Calculated properties

| formula | symmetry | system | theory | result |
|---|---|---|---|---|
| monoclinic C3HClTe3 | P2_1/c, #14 | at 2 gigapascals | DSH | computed E_g 1.48 eV |
| MgZnHg4Te6 | Cm | - | PET-OMat-S+D3(BJ) (machine-learned potential) | min. optical phonon freq. at Γ (imag. as negative) 18.95 1/cm |